{"compound": "hexagonal ZnSnN2", "space_group": "P-6m2", "method": "r2SCAN+D3(BJ)", "electronic density of states near the Fermi level (within about 0.2 eV) [states/eV per atom]": 0.230, "mean carrier speed at the Fermi energy [10⁵ m/s]": 2.975}
{"compound": "trigonal ScVF6", "space_group": "P-31m", "method": "r2SCAN", "electronic density of states near the Fermi level (within about 0.2 eV) [states/eV per atom]": 0.702, "near-EF spin polarization [%]": 100, "largest atomic spin magnetic moment [μ_B]": 1.533}
{"compound": "monoclinic CaTiCd4Sb4", "space_group": "P2/m", "method": "PBE", "electronic density of states near the Fermi level (within about 0.2 eV) [states/eV per atom]": 0.379, "near-EF spin polarization [%]": 76.53, "largest atomic spin magnetic moment [μ_B]": 1.833}
{"compound": "Sr2PbNbO6", "space_group": "Fm-3m", "method": "MS2", "electronic density of states near the Fermi level (within about 0.2 eV) [states/eV per atom]": 0.182}
{"compound": "cubic SrTaO3", "space_group": "Pm-3m", "system": "same cell size and shape as SrRuO3", "method": "PBE", "remark": "doubtful", "electronic density of states near the Fermi level (within about 0.2 eV) [states/eV per atom]": 0.199}
{"compound": "CuAl2", "space_group": "I4/mmm", "method": "PBEsol", "electronic density of states near the Fermi level (within about 0.2 eV) [states/eV per atom]": 0.383}
{"compound": "hexagonal TaCrMo2N4", "space_group": "P-6m2", "method": "LDA", "electronic density of states near the Fermi level (within about 0.2 eV) [states/eV per atom]": 0.461}
{"compound": "tetragonal Al2PSb", "space_group": "P4/mmm", "method": "PBE", "electronic density of states near the Fermi level (within about 0.2 eV) [states/eV per atom]": 0.497}
{"compound": "Mo3CrN4", "space_group": "P-3m1", "system": "+1.6% uniaxial strain along [1-100], other dimensions held", "method": "PBEsol", "electronic density of states near the Fermi level (within about 0.2 eV) [states/eV per atom]": 0.577, "total energy per atom referenced to zero strain [meV atom⁻¹]": 4.548, "stress along the uniaxial loading direction (positive for tension) [GPa]": 9.489}
{"compound": "Mo2Fe", "space_group": "Fmmm", "system": "+3% uniaxial strain along [001], other dimensions held", "method": "vdW-DF-C09", "electronic density of states near the Fermi level (within about 0.2 eV) [states/eV per atom]": 0.699, "mean carrier speed at the Fermi energy [10⁵ m/s]": 5.199, "near-EF spin polarization [%]": 9.41, "largest atomic spin magnetic moment [μ_B]": 2.313}
{"compound": "orthorhombic PbSi3C2Ge2", "space_group": "Cmm2", "system": "uniaxial strain ε = -3% along [001]", "method": "LAK", "electronic density of states near the Fermi level (within about 0.2 eV) [states/eV per atom]": 0.253}
{"compound": "B1 LaAs", "system": "(001) biaxial strain, ε = -2.4%", "method": "PBE+D3(BJ)", "remark": "doubtful", "electronic density of states near the Fermi level (within about 0.2 eV) [states/eV per atom]": 0.128}
{"compound": "orthorhombic Ni3Cu3Sn2", "space_group": "Pmm2", "system": "+3% equibiaxial strain in (100), other strain components zero", "method": "r2SCAN", "electronic density of states near the Fermi level (within about 0.2 eV) [states/eV per atom]": 0.532, "total energy per atom referenced to zero strain [meV atom⁻¹]": 22.05, "mean in-plane stress (negative in compression) [GPa]": 8.430}
{"compound": "rhombohedral TiHfCN", "space_group": "R3m", "method": "PBEsol", "electronic density of states near the Fermi level (within about 0.2 eV) [states/eV per atom]": 0.294, "mean carrier speed at the Fermi energy [10⁵ m/s]": 6.726}
{"compound": "LuSi2", "space_group": "P6/mmm", "method": "PBE", "electronic density of states near the Fermi level (within about 0.2 eV) [states/eV per atom]": 0.549, "mean carrier speed at the Fermi energy [10⁵ m/s]": 6.919}
{"compound": "trigonal WMo3N4", "space_group": "P-3m1", "system": "uniaxial strain ε = -2.25% along [0001]", "method": "r2SCAN", "electronic density of states near the Fermi level (within about 0.2 eV) [states/eV per atom]": 0.350, "stress along the uniaxial loading direction (positive for tension) [GPa]": -15.69}
{"compound": "tetragonal Ir5Ge2Si3", "space_group": "P4/mmm", "method": "PBEsol", "remark": "doubtful", "electronic density of states near the Fermi level (within about 0.2 eV) [states/eV per atom]": 0.455}
{"compound": "trigonal Ga2PSb", "space_group": "P3m1", "method": "r2SCAN", "electronic density of states near the Fermi level (within about 0.2 eV) [states/eV per atom]": 0.025}
{"compound": "C15 NaPt2", "space_group": "Fd-3m", "system": "under 2.5 GPa pressure", "method": "rSCAN", "electronic density of states near the Fermi level (within about 0.2 eV) [states/eV per atom]": 0.366}
{"compound": "rhombohedral BaPtZnGa", "space_group": "R3m", "method": "r2SCAN", "electronic density of states near the Fermi level (within about 0.2 eV) [states/eV per atom]": 0.444, "mean carrier speed at the Fermi energy [10⁵ m/s]": 5.956}
{"compound": "tetragonal W4Mo", "space_group": "I4/m", "method": "rSCAN", "electronic density of states near the Fermi level (within about 0.2 eV) [states/eV per atom]": 0.434}
{"compound": "orthorhombic PtNiSi2", "space_group": "Pmc21", "system": "(010) biaxial strain, ε = -2%", "method": "PBEsol", "electronic density of states near the Fermi level (within about 0.2 eV) [states/eV per atom]": 0.261}
{"compound": "hexagonal WC", "space_group": "P63mc", "method": "optB88-vdW", "electronic density of states near the Fermi level (within about 0.2 eV) [states/eV per atom]": 0.448}
{"compound": "YSbTe4", "space_group": "P-6m2", "method": "LDA", "electronic density of states near the Fermi level (within about 0.2 eV) [states/eV per atom]": 0.601}